{"compound": "ordered Zr1.5Ti0.5N (010) surface", "space_group": "Amm2", "system": "d_slab = 3.8 Å", "method": "GGA-PBEsol", "WF [eV]": 3.56}